Calculated properties

Formula & Symmetry & Case & Theory & Remark & Result & observed \\
\hline
SiS$_{2}$ & #14 & - & r²SCAN+rVV10 & - & ρ 2.095 g/cm^3; mean nearest-neighbor separation 2.131 Å; lattice constant a 6.530 Å; lattice constant b 15.57 Å; cell parameter along the c axis 11.50 Å; β angle of the conventional unit cell 90.87 deg & SiS2 (Ibam): density 2 g/cm³ \\
Hf$_{3}$NbSe$_{8}$ (hafnium niobium selenide) & #187 & - & HSE06+D3(BJ) & - & theoretical bandgap 0.00 eV & - \\
V-Cr-Fe compound V$_{5}$CrFe$_{4}$ & #123 & - & DFT-PBEsol & - & largest on-site spin moment 0.938 μB; spin-orbit-induced magnetic anisotropy energy (positive for an easy axis) 0.000 meV atom⁻¹; MAE per unit volume (positive for easy-axis anisotropy) -0.001 MJ/m³ & - \\
CaPb$_{2}$Se$_{3}$ (calcium lead selenide) & #139 & - & SevenNet-l3i5 (machine-learned potential) & - & V/N 29.0 Å³/atom & - \\
Mn-Fe-Ga compound MnFe$_{2}$Ga & #123 & - & DFT (LDA) & - & V/N 11.1 Å³/atom & - \\
BiHBrI & P3m1 & - & r²SCAN+D3(BJ) & - & orientationally averaged effective hole mass (harmonic average) 0.174 mₑ & - \\
CHI$_{3}$ & #173 & at 8 GPa & rVV10 & - & V/N 22.1 Å³/atom & - \\
YPd4Cu2Si & R-3m & -0.75% biaxial strain in the (0001) plane & DFT (r2SCAN) & - & electronic density of states near the Fermi level (within about 0.2 eV) 0.436 states/eV per atom; energy difference ΔE with respect to the unstrained lattice 1.116 meV atom⁻¹; mean in-plane normal stress in the tension-positive convention -1.637 GPa & - \\
Ni-Pd compound Ni$_{3}$Pd & #139 & - & hybrid DFT (HSE06) & doubtful: it includes the strain energy of another functional's geometry & formation energy -0.11 eV per atom & - \\
In$_{2}$GaSe$_{2}$S & #156 & +3.6% shear strain between [1-100] and [0001] & HSE06+D3(BJ) & - & theoretical E$_{g}$^dir 1.359 eV & - \\
HfNbCS & #156 & - & r²SCAN-L & - & electronic density of states near the Fermi level (within about 0.4 eV) 0.343 states/eV per atom & - \\
CClN & #107 & - & AFQMC & - & atomisation energy per atom 4.233 eV per atom & - \\
SmAuO$_{2}$ (samarium gold oxide) & #166 & - & SCAN+rVV10 & - & electronic density of states near the Fermi level (within about 0.2 eV) 1.267 states/eV per atom; average Fermi velocity 0.404 10⁵ m/s; electron spin polarization in an energy window around E$_{F}$ 100 %; largest on-site spin moment 4.973 μB & - \\
double perovskite WCdBa2O6 & #225 & at a pressure of 12 GPa & DFT-PBEsol & - & average high-frequency dielectric constant 4.893; mean long-wavelength refractive index 2.212; birefringence (n$_{e}$ − n$_{o}$) 0.000 & - \\
C$_{2}$H$_{6}$Hg & #14 & +3.38% shear strain between [001] and [010] & r²SCAN+D3(BJ) & doubtful & orientationally averaged effective hole mass (harmonic average) 1.246 mₑ & - \\
CoNiRhSe$_{4}$ (cobalt nickel rhodium selenide) & #8 & - & DFT-PBEsol & - & electronic density of states near the Fermi level (within about 0.2 eV) 0.741 states/eV per atom & - \\
In$_{2}$Al$_{5}$P$_{3}$As$_{4}$ & #160 & at 2 GPa & EV93 & - & theoretical E$_{g}$^dir 1.660 eV & - \\
Pb$_{3}$Hg$_{2}$S$_{2}$Te$_{3}$ & #8 & - & DFT (r2SCAN) & doubtful: so small a gap may close between the k-points & theoretical bandgap 0.07 eV & - \\
ordered FeSn$_{0.5}$Si$_{0.5}$ & #123 & - & MS-B86bl & - & theoretical bandgap 0.00 eV & - \\
Mo-Mn-Pd compound MoMn$_{3}$Pd$_{12}$ & #123 & at 1.5 GPa & DFT-PBEsol & - & volume strain ε$_{V}$ -0.750 % & - \\
Fe-Mn-Pt-Ni compound Fe$_{2}$Mn$_{3}$Pt$_{2}$Ni & #25 & +3% biaxial strain in the (001) plane, other dimensions held & DFT-PBEsol & - & electronic density of states near the Fermi level (within about 0.2 eV) 1.149 states/eV per atom; electron spin polarization in an energy window around E$_{F}$ 14.44 %; largest on-site spin moment 3.039 μB; mean in-plane normal stress in the tension-positive convention 10.34 GPa & - \\
zinc-blende BeTe & - & +2.25% shear strain between [110] and [001] & DFT (r2SCAN) & - & energy difference ΔE with respect to the unstrained lattice 1.870 meV atom⁻¹; shear stress component 1.174 GPa & - \\
LaZrN$_{2}$ (lanthanum zirconium nitride) & #123 & - & DFT (r2SCAN) & - & c$_{13}$ 99.36 GPa; c$_{33}$ 352.7 GPa; c$_{44}$ 106.9 GPa; Poisson's ratio (Voigt–Reuss–Hill average) 0.253; polycrystalline longitudinal sound velocity 6.749 km/s; polycrystalline shear wave velocity 3.881 km/s & - \\
GeF$_{4}$ & #15 & - & vdW-DF-C09 & - & average electron effective mass 0.99 mₑ & - \\
Mo2WPt6Cu3 & Cmmm & -2% biaxial strain in the (001) plane & DFT (r2SCAN) & - & theoretical bandgap 0.00 eV & - \\
GaN & P42/mnm & - & GFN1-xTB (tight binding) & - & G$_{H}$ 43.94 GPa; VRH-averaged elastic modulus E 113.4 GPa; c$_{11}$ 142.9 GPa; c$_{12}$ 56.73 GPa; c$_{13}$ 58.13 GPa; c$_{33}$ 187.0 GPa & GaN (P63mc): shear modulus 118 GPa, Young's modulus 320 GPa \\
C$_{10}$H$_{10}$Cl$_{4}$N$_{2}$Pt & #12 & at 1.5 GPa & HSE06+D3(BJ) & - & theoretical E$_{g}$^dir 2.110 eV & - \\
KNiRhCl$_{6}$ (potassium nickel rhodium chloride) & #163 & - & N12-SX & - & total magnetic moment per atom 0.22 μ_B/atom & - \\
SrNiPdSi (strontium nickel palladium silicide) & #186 & - & hybrid DFT (HSE06) & - & theoretical bandgap 0.00 eV & - \\
MnTiF$_{6}$ (manganese titanium fluoride) & #2 & -3% biaxial strain in the (010) plane & BLYP & - & total magnetic moment per atom 0.00 μ_B/atom & - \\
La2IrO5 & I4/m & - & MACE-MPA-0 (machine-learned potential) & - & lowest zone-center optical phonon frequency (negative if imaginary) 75.94 1/cm & - \\
Ca2CdO3 & P-3m1 & - & hybrid DFT (HSE06) & - & V/N 13.6 Å³/atom & - \\